* orthorhombic molybdenum mononitride [Pnma, #62], Cl bound to the N vacancy: PBEsol on rescaled r2SCAN geometries (remark: not checked against measurements; the small cell strains the interstitial, raising its energy) log₁₀(N_vac/N_host) for a trapped Cl fraction of 0.5 at T = 100 °C -54.3, log₁₀(N_vac/N_host) for a trapped Cl fraction of 0.5 at T = 400 °C -30.1, log₁₀(N_vac/N_host) for a trapped Cl fraction of 0.5 at T = 800 °C -18.8
* trigonal diniobium nitride [P-31m, #162], Cl bound to the Nb vacancy: PBEsol on rescaled r2SCAN geometries (remark: not checked against measurements; the lowest interstitial has a host atom off its site, which may take a high barrier to reach; in the undisturbed crystal it would dissolve less, bind to vacancies more strongly and perhaps move faster) log₁₀(N_vac/N_host) for a trapped Cl fraction of 0.5 at T = 100 °C -49.2, log₁₀(N_vac/N_host) for a trapped Cl fraction of 0.5 at T = 400 °C -27.5, log₁₀(N_vac/N_host) for a trapped Cl fraction of 0.5 at T = 800 °C -17.4